Computed values

We ran r2SCAN+U on Hg2Ni2OF6 [Fd-3m] and found that its net magnetization is 0.00 μB/atom.

We ran r2SCAN+U on Fe<sub>6</sub>MnBa<sub>7</sub>F<sub>34</sub> [C2/m] and found that its net magnetization is 0.10 μB/atom.

We ran r2SCAN+U on FeInB<sub>2</sub>O<sub>6</sub> [R-3] and found that its net magnetization is 0.00 μB/atom.

When AgVS<sub>2</sub>O<sub>8</sub> [R-3] is calculated with r2SCAN+U, the net magnetization is 0.17 μB/atom.

We ran r²SCAN on AgRuTeO6 [P-31c] and found that its net magnetization is 0.00 μB/atom.

When V<sub>2</sub>CaO<sub>4</sub> [C222<sub>1</sub>] is calculated with r2SCAN+U, the net magnetization is 0.00 μB/atom.

We ran r²SCAN on In2Ir2O7 [Fd-3m] and found that its net magnetization is 0.18 μB/atom.

We ran r²SCAN on UBC [Cmcm] and found that its net magnetization is 0.00 μB/atom.

We ran r2SCAN+U on Fe12O13 [P1] and found that its net magnetization is 0.00 μB/atom.

We ran r²SCAN on Ca<sub>2</sub>V<sub>2</sub>O<sub>9</sub> [C2/c] and found that its net magnetization is 0.00 μB/atom.

When Al<sub>3</sub>Fe<sub>2</sub>Si [Fd-3m] is calculated with r²SCAN, the net magnetization is 0.00 μB/atom.

When NH4MnAs3S6 [R3] is calculated with r²SCAN, the net magnetization is 0.00 μB/atom.

When orthorhombic perovskite CoNaF<sub>3</sub> is calculated with r2SCAN+U, the net magnetization is 0.00 μB/atom.

When MnNa<sub>2</sub>SiO<sub>4</sub> [Pc] is calculated with r2SCAN+U, the net magnetization is 0.00 μB/atom.

We ran r2SCAN+U on Ca<sub>3</sub>Ge<sub>3</sub>Mo<sub>2</sub>O<sub>12</sub> [Ia-3d] and found that its net magnetization is 0.00 μB/atom.

We ran r2SCAN+U on V<sub>2</sub>Ba<sub>2</sub>O<sub>5</sub> [P4/mmm] and found that its net magnetization is 0.00 μB/atom.